transition-state theory with Eckart tunneling on r²SCAN-D4//ωB97X-D3(BJ) run on gas-phase formation of SiH2(CH3)2 and CH4 from SiH(CH3)3 and H2 by protonolysis (remark: the same calculation in ωB97M-V missed its lab check on rates) finished: log10 of the bimolecular rate constant in cm³/(molecule·s) at 100 °C (high-pressure limit) = -50.0, log10 of the bimolecular rate constant in cm³/(molecule·s) at 200 °C (high-pressure limit) = -42.2, log10 of the bimolecular rate constant in cm³/(molecule·s) at 300 °C (high-pressure limit) = -37.0, log10 of the bimolecular rate constant in cm³/(molecule·s) at 400 °C (high-pressure limit) = -33.3
RPBE//r²SCAN+rVV10 run on H-covered InN(0001)-2×2 with N adatoms, reaction SiH4(g) + H* → SiH3* + H2(g) (exchange with a surface group; the molecule's Si atom gives one of its own H atoms to the leaving group, and takes the surface's) at a surface N adatom, 1.30 nm² cell (remark: not checked against measurements; a higher saddle may lie on the way) finished: ΔE‡ (from an intermediate) = 3.26 eV, ΔE_TS with reactants at infinite separation as reference = 2.43 eV, reverse barrier height with respect to the products in their adsorbed state = 2.30 eV
RPBE run on O vacancy near the interface of amorphous SiO2 on monolayer MoS2, 4.5 Å into the amorphous SiO2 from interface 1, total charge 0, reaction: Si-Si + H2O → Si-OH + H-Si (remark: one path at one site in one model; may include a change elsewhere in the stack; the products have a lower arrangement; not checked against measurements) finished: activation energy of the reverse reaction = 2.68 eV
r2SCAN run on wurtzite ZnO (P63mc), Ag on Zn's site next to a vacancy of O, net spin 1 μB at charge 0 and 0 μB at charge -1 (remark: one charge is never the lowest (negative U); such barriers missed their lab check, and real ones can be far lower) finished: classical e⁻ capture barrier (CCD curve crossing, q_initial = 0) = 0.00 eV, ΔE_b for e⁻ capture (Marcus), initial charge state 0 = 0.00 eV, Marcus hole-capture barrier, q = -1 = 0.01 eV
r2SCAN run on La-doped m-HfO2 (P21/c), 12.5 cat% La, with 3.12% compensating O vacancies, ε_xx = ε_yy = 0% referred to the polar phase's (001) plane, this phase's own lowest-energy orientation, one SQS realization, Hf28La4O62 (remark: not checked against measurements) finished: total energy relative to the ferroelectric orthorhombic (Pca2_1) film = -10.1 meV per formula unit
HSE06 run on gallium arsenide GaAs, N(i), in the most stable geometry along its diffusion pathway (remark: the same calculation in r2SCAN missed its lab check) finished: relaxation volume at charge -1, Fermi level at the top of the valence band = 10.5 Å^3, trace of the relaxation volume tensor for q = -1, E_F at the CBM = -8.3 Å^3
DD-RSH-CAM run on ordered Mg0.5Zn0.5Se (P-4m2), Li(Mg), atomically ordered alloy (remark: this method missed its lab check) finished: most positive thermodynamically stable charge state = 1 e, q_min (lowest stable charge state) = -1 e
ωB97M-V/SMD//B3LYP-D4 run on germanium Ge-Ge bond oxidation (aqueous, oxidizer H2O2, cluster model GeH2(GeH3)-GeH3), single-step oxidation in 1 M etchant, 4 extra water molecules treated explicitly (remark: this method missed its lab check; ωB97M-V's barriers for Ge and SiGe are far above those from measured etch rates) finished: ΔE‡_elec(gas) contribution to ΔG‡ (25 °C) = 109.9 kJ/mol, implicit solvation contribution to the free energy barrier at 25 °C = 5.7 kJ/mol, vibrational zero-point term in the activation Gibbs energy at T = 25 °C = -0.7 kJ/mol, finite-temperature enthalpy correction to the Gibbs free energy barrier (without ZPVE) at 25 °C = 0.9 kJ/mol, activation entropy term −TΔS‡ at 25 °C = 50.4 kJ/mol
TASK run on V_Si near the HfO2/Si(001) interface, 3.0 Å into the Si from interface 2, the lower (001) face of Si against HfO2, at a site bonded to 4 Si (remark: one site in one model; a broken-symmetry spin state; the same calculation in HSE06 missed its lab check) finished: U_eff = E(q+1) + E(q−1) − 2E(q) at q = -1 = 0.54 eV
r2SCAN run on PtAl2 intermetallic (Fm-3m), N(i), other low-lying N configuration, 4 Al nearest neighbours, Pt atoms displaced from ideal positions, 0.94 Å to nearest ideal Pt site (remark: rough, from a coarse k-mesh) finished: Ω_rel = -0.1 Å^3
optB88-vdW//rev-vdW-DF2 run on Cu(dmap)2 adsorbed on Al-terminated θ-CuAl2(001) precovered with 2.7 C2H5 per nm², 1.83 nm² cell, dmap: 1-dimethylamino-2-propoxide (remark: the same calculation in rev-vdW-DF2 missed its lab check on clean surfaces; the surface itself rearranges; an adsorbed state may be short-lived) finished: adsorption energy E_ads (negative = bound) = -5.11 eV
PBEsol run on magnesium oxide MgO, Zr(Mg), defect charge +1, spin magnetic moment 1 μ_B (remark: sensitive to a small gap between the defect's levels) finished: Zr self-force constant along the softest principal axis = 22.1 eV/Å², intermediate principal on-site spring constant k_mid of zirconium = 24.3 eV/Å², on-site spring constant k_max of zirconium in the direction of greatest stiffness = 24.3 eV/Å²